DFT (r2SCAN) run on orthorhombic BeHgZr (Cmcm, #63) finished: quadrupole coupling size (Be) = 0.349 MHz, highest NQR line (Be) = 0.176 MHz